ωB97M-V//r2SCAN+rVV10 gives the reaction N-H* + HfCp2Cl2 → N-Hf(C5H5)2Cl* + HCl (HfCp2Cl2 = dichlorobis(cyclopentadienyl)hafnium) at a full inhibitor layer of acetic acid (bound by AcOH + NH2* → C2H3O2* + NH3; 4.3 per nm²) on amorphous Si3N4 with 4.3×10¹⁴ cm⁻² NH2 and 4.3×10¹⁴ cm⁻² NH (1.16 nm² supercell) (remark: not checked against measurements; a spectator ligand has slipped on or left its metal; its edge-sharing tetrahedra may be unusually reactive; one patch of a glass that a learned potential made; the slab has a lower form) a reaction energy with the products still adsorbed, referenced to the separated reactants of 2.49 eV. PW6B95-D3(BJ)//ωB97X-D3(BJ) gives the gas-phase ligand exchange SiH3N(CH3)2 + SiH2Cl2 → SiH3Cl + SiH2ClN(CH3)2 (remark: not checked against measurements) a 298 K reaction enthalpy of -19.7 kJ mol⁻¹. HSE06-D3(BJ)//r2SCAN+rVV10 gives the reaction O-[C3H9Si]* + Hf(NMe2)4 → O-Hf(NMe2)3* + [C3H9Si]NMe2 (Hf(NMe2)4 = tetrakis(dimethylamido)hafnium) at a full inhibitor layer of (dimethylamino)trimethylsilane (bound by SiMe3(NMe2) + H* → SiC3H9* + C2H7N; 2.7 per nm²) on model native oxide of Mo: a-MoO3, 4.1 OH nm⁻² (1.46 nm² supercell) (remark: not checked against measurements; one patch of a glass that a learned potential made) a reaction energy with the products still adsorbed, referenced to the separated reactants of 0.20 eV. ωB97M-V//ωB97X-D3(BJ) predicts that gaseous Mo(C2H4)(CO)2⁻ (doublet, anion of: dicarbonyl(ethylene)molybdenum) has a ΔE_elec (quartet − doublet) of 0.25 eV.